First-principles data

[WC] RbY₂InS₄ (P6̄m2, #187), +2% biaxial strain in the (11-20) plane: theoretical direct band gap = 2.363 eV